DFT results

According to BEEF-vdW, NaPbRhH6 (F-43m) has a B_0 of 38 GPa.

According to LAK, tetragonal Al₄Ru₅Nb (No. 123) (P = 5 GPa) has a density of states within about 0.2 eV of the Fermi energy of 0.550 states/eV per atom.

At the r2SCAN+SOC level, Rh7Tl (Fm-3m) shows an E_form of 0.09 eV per atom.

In the lab, unstrained La3CuSnSe7 (hexagonal, P63) shows a = 10.721, c = 6.277 Å and a density of 6.1208 g/cm³ (calculated from X-ray cell). At the r²SCAN level, La3CuSnSe7 (P63) (-1% biaxial strain in the (0001) plane) shows a length of lattice vector a of 10.66 angstrom, a lattice constant c of 6.479 angstrom, a density of 6.000 g/cc, a mean nearest-neighbour (NN) spacing of 2.579 angstrom, a minimum first-shell distance around Cu of 2.366 angstrom and a longest Cu–X distance (X = first-shell neighbor) of 2.366 angstrom.